{"formula": "HfPdNiAl", "sg": "F-43m", "xc": "SevenNet-0 (machine-learned potential)", "E_f [eV atom⁻¹]": -0.7}
{"formula": "Cd2Zn2Hg2S3Se3", "sg": "P1", "case": "P1 configuration, 75% heteroatomic pairs", "xc": "MACE-MPA-0 (machine-learned potential)", "E_f [eV atom⁻¹]": -0.5}
{"formula": "HgSnSeTe", "sg": "Amm2", "xc": "SOGGA11", "remark": "doubtful: it includes the strain energy of another functional's geometry", "E_f [eV atom⁻¹]": -0.2}
{"formula": "Hf3TaAu8", "sg": "Immm", "xc": "DFT (LDA)", "remark": "doubtful: it includes the strain energy of another functional's geometry", "E_f [eV atom⁻¹]": -0.4}
{"formula": "KAlSeTe", "sg": "P21", "xc": "LAK", "remark": "doubtful: it includes the strain energy of another functional's geometry", "E_f [eV atom⁻¹]": -1.1}
{"formula": "Zn2SSe", "sg": "Pmn21", "xc": "DFT (PBEsol)", "E_f [eV atom⁻¹]": -0.7}
{"formula": "Cu2HPTe4", "sg": "P1", "xc": "DFT (PBEsol)", "E_f [eV atom⁻¹]": 0.1}
{"formula": "BaSrZrTaO6", "sg": "P42/mmc", "xc": "SevenNet-0 (machine-learned potential)", "E_f [eV atom⁻¹]": -3.1}